DFT results

We ran PBE on Hg4SeTe3 [P-4m2] and found that its elastic modulus C44 is 17.54 GPa, its polycrystalline Poisson's ratio ν (Hill average) is 0.346, its longitudinal sound velocity vl (polycrystalline) is 2.660 km s⁻¹, its polycrystalline shear wave velocity is 1.290 km s⁻¹ and its elastic Debye temperature θD is 131.0 K.
We ran PET-OMAD-S (machine-learned potential) on K2NiF4-type HfSr2O4 (ε = +2% along [100], all other strain components zero) and found that its E_strain is 4.738 meV per atom and its uniaxial tensile stress (negative in compression) is 4.910 GPa.